Formula	Space group	Case	Functional	Remark	Result
B3 aluminium arsenide	-	Al_{As} center, net spin 0 μB at charge +4 and 1 μB at charge +3	HISS	one charge is never the lowest (negative U); such barriers missed their lab check, and real ones can be far lower	activation barrier for capture of an electron at charge +4, Marcus model 0.91 eV; classical barrier for hole capture at charge state +3 (configuration-coordinate diagram) 0.03 eV; Marcus barrier height for hole trapping at the defect with charge +3 0.02 eV
cubic yttrium(III) oxide	-	Co_{Y} center, on the Y site with 6 O neighbours at a mean 2.28 Å, net spin 5 μB at charge +3 and 6 μB at charge +2	HSE06	the same atoms are lower as another defect; may be a broken-symmetry spin state; the spin is unsure; the carrier changes its orbital on the way; the host also self-traps holes; from an extrapolated curve; such barriers missed their lab check, and real ones can be far lower	Marcus barrier height for hole trapping at the defect with charge +2 0.16 eV
rutile titanium(IV) oxide	-	Re_{Ti} center, net spin 1 μB at charge +2 and 2 μB at charge +1, in a metastable form at charge +1	HISS	depends on the cell's size; the host also self-traps holes; such barriers missed their lab check, and real ones can be far lower	Marcus barrier height for hole trapping at the defect with charge +1 0.57 eV
bixbyite In2O3	Ia-3	Re on In's site, on the In site with 6 O neighbours at a mean 2.19 Å, net spin 1 μB at charge +3 and 2 μB at charge +2	HISS	the host also self-traps holes; such barriers missed their lab check, and real ones can be far lower	Marcus barrier height for hole trapping at the defect with charge +2 0.11 eV
zinc-blende gallium monophosphide	F4̄3m	Pᵢ center, net spin 0 μB at charge +1 and 1 μB at charge 0, in a metastable form at charge 0	HSE06	the carrier changes its orbital on the way; such barriers missed their lab check, and real ones can be far lower	Marcus barrier height for hole trapping at the defect with charge 0 0.80 eV
monoclinic HfO2	P21/c	Al on Hf's site next to a vacancy of O, on the O site with 4 Hf neighbours at a mean 2.20 Å, net spin 0 μB at charge -1 and 1 μB at charge -2	r2SCAN	the pair isn't bound at some charges; one charge would lose its carrier to a band; from an extrapolated curve; such barriers missed their lab check, and real ones can be far lower	activation barrier for capture of an electron at charge -1, Marcus model 0.26 eV
4H-SiC	P63mc	Mg on Si's site next to interstitial C, on the quasi-cubic site of Si, net spin 0 μB at charge +2 and 1 μB at charge +1, in a metastable form at charge +2	HSE06	it has rearranged away from the named sites; the same atoms are lower as another defect; such barriers missed their lab check, and real ones can be far lower	activation barrier for capture of an electron at charge +2, Marcus model 2.39 eV; classical barrier for hole capture at charge state +1 (configuration-coordinate diagram) 0.01 eV; Marcus barrier height for hole trapping at the defect with charge +1 0.01 eV
antiferrodistortive strontium titanium oxide	-	Os_{Ti} center, net spin 0 μB at charge +4 and 1 μB at charge +3	r2SCAN	the carrier changes its orbital on the way; depends on the cell's size; may include a distortion of the host itself; such barriers missed their lab check, and real ones can be far lower	activation barrier for capture of an electron at charge +4, Marcus model 0.59 eV; classical barrier for hole capture at charge state +3 (configuration-coordinate diagram) 0.01 eV; Marcus barrier height for hole trapping at the defect with charge +3 0.02 eV
zinc-blende gallium monoarsenide	F4̄3m	V_{As}-Sn_{Ga} pair, net spin 0 μB at charge +2 and 1 μB at charge +1	HISS	one charge is never the lowest (negative U); the carrier changes its orbital on the way; such barriers missed their lab check, and real ones can be far lower	activation barrier for capture of an electron at charge +2, Marcus model 0.06 eV; classical barrier for hole capture at charge state +1 (configuration-coordinate diagram) 0.62 eV; Marcus barrier height for hole trapping at the defect with charge +1 0.16 eV
β-Ga2O3	C2/m	N on O's site next to a vacancy of Ga, on the Ga site with 4 O neighbours at a mean 1.84 Å and the O site with 3 Ga neighbours at a mean 1.87 Å, net spin 0 μB at charge +2 and 1 μB at charge +1	DD-r²SCAN	one charge is never the lowest (negative U); the same atoms are lower as another defect; it has rearranged away from the named sites; such barriers missed their lab check, and real ones can be far lower	activation barrier for capture of an electron at charge +2, Marcus model 0.05 eV
ordered Hf₀.₅Zr₀.₅O₂	Pc	Ge_{Hf} center, net spin 1 μB at charge +1 and 0 μB at charge 0	HISS	the carrier changes its orbital on the way; the host also self-traps holes; such barriers missed their lab check, and real ones can be far lower	Marcus barrier height for hole trapping at the defect with charge 0 0.02 eV
diamond cubic elemental silicon	Fd3̄m	Cᵢ-Sb_{Si} pair, net spin 1 μB at charge 0 and 0 μB at charge -1	HISS	the carrier moves to other atoms on the way, and a lower barrier may exist; such barriers missed their lab check, and real ones can be far lower	Marcus barrier height for hole trapping at the defect with charge -1 1.41 eV
zinc-blende ZnS	F-43m	Cu on Zn's site, net spin 1 μB at charge 0 and 0 μB at charge -1	HISS	such barriers missed their lab check, and real ones can be far lower	Marcus barrier height for hole trapping at the defect with charge -1 0.78 eV
c-boron nitride	-	Hᵢ center, net spin 0 μB at charge +1 and 1 μB at charge 0	DD-r²SCAN	such barriers missed their lab check, and real ones can be far lower	activation barrier for capture of an electron at charge +1, Marcus model 0.55 eV
m-zirconium oxide	-	Tc_{Zr} center, net spin 1 μB at charge -2 and 2 μB at charge -3	r2SCAN	the spin is unsure; a lower electronic state was found; one charge is never the lowest (negative U); one vibration describes it poorly; one charge would lose its carrier to a band; the host also self-traps holes; from an extrapolated curve; such barriers missed their lab check, and real ones can be far lower	Marcus barrier height for hole trapping at the defect with charge -3 0.82 eV
zinc-blende Si₀.₅Ge₀.₅	-	Hᵢ-V_{Si} pair, an ordered alloy, net spin 0 μB at charge +1 and 1 μB at charge 0	HSE06	such barriers missed their lab check, and real ones can be far lower	activation barrier for capture of an electron at charge +1, Marcus model 1.37 eV; classical barrier for hole capture at charge state 0 (configuration-coordinate diagram) 0.00 eV; Marcus barrier height for hole trapping at the defect with charge 0 0.00 eV
tetragonal hafnium(IV) silicate (HfSiO₄)	I4₁/amd	Cu_{Hf} center, net spin 4 μB at charge +1 and 3 μB at charge 0	r2SCAN	the same atoms are lower as another defect; the spin is unsure; one charge would lose its carrier to a band; from an extrapolated curve; such barriers missed their lab check, and real ones can be far lower	Marcus barrier height for hole trapping at the defect with charge 0 0.14 eV
C	Fd-3m	vacancy of C next to a vacancy of C, net spin 1 μB at charge +1 and 2 μB at charge 0	r2SCAN	the spin is unsure; a real capture probably passes through an excited state; such barriers missed their lab check, and real ones can be far lower	Marcus barrier height for hole trapping at the defect with charge 0 0.61 eV
wurtzite AlN	P63mc	Os on Al's site, net spin 0 μB at charge +1 and 1 μB at charge 0	HISS	such barriers missed their lab check, and real ones can be far lower	activation barrier for capture of an electron at charge +1, Marcus model 1.41 eV; classical barrier for hole capture at charge state 0 (configuration-coordinate diagram) 2.48 eV; Marcus barrier height for hole trapping at the defect with charge 0 2.21 eV
alpha-quartz silicon(IV) oxide	P3₂21	Zr_{Si}-S_{O} pair, net spin 0 μB at charge +2 and 1 μB at charge +1, in a metastable form at charge +1	HISS	it has rearranged away from the named sites; a lower electronic state was found; the carrier changes its orbital on the way; one vibration describes it poorly; such barriers missed their lab check, and real ones can be far lower	activation barrier for capture of an electron at charge +2, Marcus model 0.74 eV; classical barrier for hole capture at charge state +1 (configuration-coordinate diagram) 0.46 eV; Marcus barrier height for hole trapping at the defect with charge +1 0.13 eV
rhombohedral perovskite lanthanum aluminum oxide	-	Cu_{Al} center, net spin 1 μB at charge +1 and 2 μB at charge 0	HISS	from an extrapolated curve; such barriers missed their lab check, and real ones can be far lower	Marcus barrier height for hole trapping at the defect with charge 0 0.10 eV
cubic zinc monoselenide	-	Pb_{Zn} center, net spin 0 μB at charge +2 and 1 μB at charge +1	r2SCAN	such barriers missed their lab check, and real ones can be far lower	activation barrier for capture of an electron at charge +2, Marcus model 1.93 eV; classical barrier for hole capture at charge state +1 (configuration-coordinate diagram) 0.06 eV; Marcus barrier height for hole trapping at the defect with charge +1 0.06 eV
wurtzite gallium mononitride	P6₃mc	P_{N}-Ca_{Ga} pair, net spin 0 μB at charge +1 and 1 μB at charge 0, in a metastable form at charge 0	HSE06	a lower electronic state was found; the carrier changes its orbital on the way; one vibration describes it poorly; such barriers missed their lab check, and real ones can be far lower	activation barrier for capture of an electron at charge +1, Marcus model 0.00 eV; classical barrier for hole capture at charge state 0 (configuration-coordinate diagram) 0.21 eV; Marcus barrier height for hole trapping at the defect with charge 0 0.06 eV
rutile GeO2	P42/mnm	As on Ge's site, net spin 1 μB at charge 0 and 0 μB at charge -1	HSE06	one charge is never the lowest (negative U); from an extrapolated curve; such barriers missed their lab check, and real ones can be far lower	activation barrier for capture of an electron at charge 0, Marcus model 0.12 eV; Marcus barrier height for hole trapping at the defect with charge -1 1.25 eV
zinc-blende InP	F-43m	interstitial P, net spin 0 μB at charge +1 and 1 μB at charge 0	DD-r²SCAN	a lower electronic state was found; other motions may carry the capture; one vibration describes it poorly; from an extrapolated curve; such barriers missed their lab check, and real ones can be far lower	Marcus barrier height for hole trapping at the defect with charge 0 0.00 eV
hexagonal lanthanum(III) oxide	P3̄m1	Bi_{La} center, net spin 1 μB at charge -1 and 0 μB at charge -2	DD-r²SCAN	one charge is never the lowest (negative U); the same atoms are lower as another defect; the host also self-traps holes; such barriers missed their lab check, and real ones can be far lower	Marcus barrier height for hole trapping at the defect with charge -2 1.86 eV
α-Al2O3	R-3c	Ga on Al's site next to a vacancy of O, net spin 0 μB at charge +2 and 1 μB at charge +1, in a metastable form at charge +1	HISS	one charge is never the lowest (negative U); such barriers missed their lab check, and real ones can be far lower	activation barrier for capture of an electron at charge +2, Marcus model 2.07 eV; classical barrier for hole capture at charge state +1 (configuration-coordinate diagram) 1.13 eV; Marcus barrier height for hole trapping at the defect with charge +1 1.04 eV
wurtzite beryllium monoxide	P6₃mc	Li_{Be} center, net spin 1 μB at charge 0 and 0 μB at charge -1	DD-r²SCAN	such barriers missed their lab check, and real ones can be far lower	Marcus barrier height for hole trapping at the defect with charge -1 0.03 eV